Simulation summary

With RPBE, we obtain for cubic CoAl (space group Pm-3m, no. 221) (uniaxial tension along [111] superimposed on a constant hydrostatic pressure of 4 GPa, other stress components relaxed, stress and strain relative to the hydrostatic state) (remark: not checked against measurements) an ideal strength in tension (first peak of the true stress vs. strain curve) of 28.6 GPa and an engineering tensile strain at peak stress of 25 %.